First-principles data

magnesium oxide, Li incorporated on the Mg sublattice next to an O vacancy defect, charge -1, atom: O with 5 Mg at 2.04 to 2.08 Å and 1 Li at 2.17 Å, 2.2 Å from the defect by HSE06 ΔSCF on r²SCAN geometries (remark: such values missed their lab check) => O 1s BE shift vs. pristine crystal -0.83 eV